Simulation summary

Crystal & Space group & Case & Functional & Remark & Result \\
\hline
GaN & - & N–B complex (N$_\text{i}$–B$_\text{Ga}$), charge +2, spin 1/2, about Cs symmetry, nucleus: N with 1 B at 1.46 Å and 3 Ga at 1.94 to 2.07 Å, 2.41 Å from the atom with the most spin & r2SCAN on HSE06 geometries & - & quadrupole coupling eQVzz/h of ¹⁴N -1.19 MHz; net spin on the atom (in its Voronoi cell) 0.024 electrons \\
GaAs & - & Ni-for-Ga substitution, net spin 3 μB at charge 0 and 2 μB at charge -1 & HSE06 & from an extrapolated curve; such values missed their lab check & relaxation energy (charge -1, from the geometry of charge 0) 0.15 eV; Huang Rhys factor (charge -1, from the geometry of charge 0) 12 \\
Ru in place of one Si atom in the top plane of the Mo/Si-terminated tetragonal MoSi2(110) surface & - & - & rev-vdW-DF2 & - & height of Ru above the clean surface's top atoms 0.18 Å; displacement of Ru from the lattice site 0.18 Å; distance from Ru to the nearest Mo 2.58 Å; distance from Ru to the nearest Si 2.59 Å; Bader charge of Ru -0.38 e; largest displacement of a host atom 0.08 Å \\
alpha-AlF3 & R-3c & Cl on F's site & DD-RSH-CAM & - & distance from the Cl atom to its nearest neighbour, F (charge +4) 1.52 Å; displacement of the Cl atom from the lattice site (charge +4) 1.52 Å; distance from the Cl atom to its nearest neighbour, F (charge +2) 1.62 Å; displacement of the Cl atom from the lattice site (charge +2) 1.49 Å; distance from the Cl atom to its nearest neighbour, Al (charge +1) 2.36 Å; displacement of the Cl atom from the lattice site (charge +1) 0.88 Å \\
the gas-phase dissociation Ni(CO)3(NCMe) → Ni(CO)2(NCMe) + CO & - & NCMe: acetonitrile & ωB97M-V//ωB97X-D3(BJ) & not checked against measurements & bond dissociation energy at 0 K 0.90 eV \\
the gas-phase dissociative ionization e⁻ + SiF3(Me-amd) → SiF2(Me-amd)⁺ + F + 2 e⁻ & - & Me-amd: N,N'-dimethylacetamidinato & ωB97M-V//ωB97X-D3(BJ) & not checked against measurements & thermochemical threshold energy at 0 K 11.67 eV \\
hydroxylated ($\bar{1}$11) surface of monoclinic HfO$_2$ with 2.3 terminal and 2.3 bridging OH groups per nm² & - & C atom (in C12H14Hf; bonded to 3 H and C; 1.1 Å above the adsorbate-free surface's top heavy atom) of the adsorbed product of the step O-H* + O-Hf(MeCp)2(OMe)* → (O)2Hf(MeCp)2* + MeOH (earlier: Hf(MeCp)2Me(OMe) binds at O-H and loses Me as CH4), coverage 0.76 per nm² & HSE06 ΔSCF on r2SCAN+rVV10 geometries & not checked against measurements; the product may have lower forms & core-level C 1s binding-energy shift (relative to C bonded to 3 H and C in gaseous Hf(MeCp)2Me(OMe)) -0.13 eV \\
CH3CH2C(O)CHCCHC adsorbate on Ir(211) & - & - & RPBE//rev-vdW-DF2 & the same calculation in rev-vdW-DF2 missed its lab check & formation energy (against CH4(g), H2O(g) and H2(g)) 8.15 eV \\
marcasite-type RuP$_2$ & No. 58 & - & rev-vdW-DF2 & not checked against measurements & harmonic free energy of formation at 200 °C (from solid Ru and black phosphorus) -0.602 eV/atom; harmonic free energy of formation at 300 °C (from solid Ru and black phosphorus) -0.596 eV/atom; harmonic free energy of formation at 400 °C (from solid Ru and black phosphorus) -0.591 eV/atom \\
bare Ru(0001) & - & reaction RuO4 → RuO4* (between the inhibitors) at a full inhibitor layer of butylphosphonic acid (bound by BuPO3H2 → PC4H10O3* + ½ H2; 5.7 per nm²), less one molecule per cell,, 1.57 nm² cell, gas at 10 Pa & transition-state theory on rev-vdW-DF2//r2SCAN+rVV10 & not checked against measurements; from a constrained structure, not a true saddle; other bonds change too; the adsorbed precursor is ionized, so this holds only at about one per cell; the reference layer relaxed to a lower form; the top may be a constrained point on the way into the layer; with estimated vibrations & log10 of the rate constant of the reaction from the adsorbed state in s⁻¹ (250 °C) 9.9 \\
gaseous GeMe3(OPh)⁻ & - & doublet, anion of: trimethyl(phenoxy)germane & ωB97X-D3(BJ) & the ion is at best metastable & highest Hirshfeld spin population on one methyl ligand 0.16; Hirshfeld spin population on the phenoxo ligand 0.17 \\
initially clean β-Si$_3$N$_4$(10$\bar{1}$0) surface after adsorption of 3.0 HF molecules per nm² & - & reaction HF(g) → HF(surface, split or whole), 1.32 nm² cell & r2SCAN+rVV10 & not checked against measurements; a rebuilt layer, which a real surface needn't reach & mean reaction energy (from zero up to this coverage) -4.84 eV; mean reaction energy (from 2.3 per nm² up to this coverage) -4.56 eV \\
reaction SiH(OH)$_2$-SiH$_3$ + F⁻ (Si-Si cleavage, aqueous, Si cluster model) & - & 3 further explicit waters, etchant at 1 mol/L, associative path & DLPNO-CCSD(T)/CBS//B3LYP-D4 plus ωB97M-V/SMD solvation & this method missed its lab check & Gibbs energy barrier at 25 °C (largest rise from the reactants or any minimum reached first) 44.9 kJ/mol; log10 of the Eyring rate per bond in s⁻¹ (25 °C, 1 mol/L of etchant) 4.9 \\
fourth transition state in the aqueous cleavage of the Si-O bond of SiF3-OGe(OH)3 (a cluster model of SiGe's oxide) by water (helped by H3PO4) & - & 3 further explicit waters, etchant at 1 mol/L, associative path; at this point: H transfer & ωB97M-V/SMD//B3LYP-D4 & - & Si-O Wiberg bond order (bond to the leaving group) 0.67; intrinsic atomic orbital charge on the central Si 2.02 e; intrinsic atomic orbital charge on the leaving O -0.97 e \\
reaction Mo(N(CH3)2)2N* + H* → Mo(N(CH3)2)N* + HN(CH3)2* on Mo/N-terminated β-Mo2N(001) & - & - & rev-vdW-DF2 & the saddle is only one stage's, and another may be higher; DFT didn't follow the whole path & Mo-N distance in the transition state (breaking bond) 2.19 Å; N-H distance in the transition state (forming bond) 1.35 Å; magnitude of the transition state's imaginary frequency (rigid slab) 1088 cm-1; net Bader charge on the adsorbate in the transition state -0.68 e; zero-point correction to the forward barrier 0.03 eV \\
single gas-phase pair of neutral Y and La atoms & - & lowest electronic state found & scalar-relativistic r2SCAN & - & highest occupied orbital energy (1.4 Å apart) -3.53 eV; highest occupied orbital energy (1.5 Å apart) -3.54 eV; highest occupied orbital energy (1.6 Å apart) -3.05 eV; highest occupied orbital energy (1.8 Å apart) -2.50 eV; highest occupied orbital energy (2 Å apart) -2.49 eV; highest occupied orbital energy (2.2 Å apart) -2.70 eV \\
polar orthorhombic ZrO$_2$ (space group Pca2_1) with compensating V_O on 1.56% of O sites and Al on 6.25% of cation sites, the dopants filling adjacent cation planes normal to the b axis in turn & - & stress-free, Zr30Al2O63 cell, single domain, axis 1 the long one and 3 along the polarization as counted from fluorite & r2SCAN+rVV10 & not checked against measurements & elastic constant C44 74 GPa; elastic constant C55 61 GPa; elastic constant C66 98 GPa \\
Si(111), with one H on each top Si atom & - & etch step H2O2(g) → H2O (near the surface, with no covalent bond to it) + O (on a further Si and a further H), with the surface's Si-H parted (the first reaction of H2O2 near the Si-Si back bond of (*Si)Si(OH)3; once the site has reacted with 2 H2O), 1.15 nm² cell & r2SCAN+rVV10 & - & change in the cell's outward dipole (at the transition state, from the surface before the step) -0.22 e Å; Hirshfeld charge of the reacting Si atom (at the transition state) 0.42 e; change in the cell's outward dipole (with the products adsorbed, from the surface before the step) -0.03 e Å \\
non-crystalline In–Ga–Zn oxide with [In]:[Ga]:[Zn] = 3:1:1 & - & O atom (bonded to 4 In at 2.15 to 2.30 Å), defect-free, quenched sample 2 & HSE06 on r2SCAN geometries & such values missed their lab check; a learned potential made the glass & quadrupole coupling C_Q of ¹⁷O 3.87 MHz \\
the C54 TiSi2(001) / about 10 Å of melt-quenched TaN / C54 TiSi2(001) junction & - & the lowest in energy of 3 small samples, listed from the bottom up, close-packed rows parallel, with a the shortest axis and c the longest & LAK + Landauer transport & the same calculation in r2SCAN missed its lab check on sharp joins of pure metals; a learned potential made the glass & specific resistance 6.41 fΩ m²; mean electron reflection probability 77.6 %; Landauer conductance per area 0.1211 ×10¹⁵ S/m² \\
polar orthorhombic ZrO$_2$ (space group 29) with cation-site Mg at 3.12% and compensating O vacancies on 1.56% of the O sublattice & - & (111) film at -2% biaxial strain, one quasi-random Zr31MgO63 cell, uniform polarization reversal with oxygen crossing the cation planes, through Pbcm & PBEsol & not checked against measurements & switching barrier 116.9 meV per formula unit; energy of the reversed state relative to the start, with the dopants left in place 0.2 meV per formula unit; spontaneous polarization (half the charge switched along c) 64.1 μC/cm² \\
gas-phase reaction BiMe2(SMe) → BiMe2 + SMe & - & - & ωB97M(2)//PBE0-D3(BJ) & not checked against measurements & bond dissociation enthalpy at 298 K 225.7 kJ/mol \\
aqueous cleavage of the Si-O bond of Si(CH3)3-OSi(OH)3 (a cluster model of a silylated oxide or low-k film) by HO2⁻ (keeping its O-O bond) & - & 3 further explicit waters, etchant at 1 mol/L, associative path & ωB97M-V/C-PCM//B3LYP-D4 & this method missed its lab check; in ωB97M-V/SMD it lies below a neighboring minimum, so is no barrier from that side & Gibbs energy of the first transition state relative to the separated reactants (Si-O forms, 25 °C) 49.6 kJ/mol \\
FSG (SiOF) with 7 at.% F (modeled as Si$_{36}$F$_8$O$_{68}$) & - & reaction Si-F + HF → Si-F + HF of one molecule with one Si-F bond, at one 1.58 Å bond picked for a low transition state, with the attacked Si bonded to F at 1.58, O at 1.60, O at 1.61 and O at 1.61 Å, and the leaving F to Si at 1.58 Å, the 1st of 2 such, before the molecule comes & r2SCAN+rVV10 & the glass is a bond-switching model & Bader charge of the attacked Si 3.28 e; Bader charge of the leaving F -0.84 e \\